DFT results

interstitial H near the interface of orthorhombic HfO2(100) on amorphous Al2O3 (3.5 Å into the amorphous Al2O3 from interface 1, bonded to 1 O at charge +1, bonded to 2 Al at charge -1) was studied in hybrid DFT (HSE06) (remark: one site in one model; a metastable level; this method missed its lab check; includes rebonding), where its vertical level above valence band of orthorhombic HfO2 (charge 0 to -1) equals 5.18 eV, its relaxation energy after the vertical transition (charge 0 to -1) equals 2.71 eV, its vertical level above valence band of orthorhombic HfO2 (charge -1 to 0) equals 0.48 eV, its relaxation energy after the vertical transition (charge -1 to 0) equals 1.99 eV and its mass-weighted displacement ΔQ between the charge states (0/-1) equals 4.2 amu^½ Å.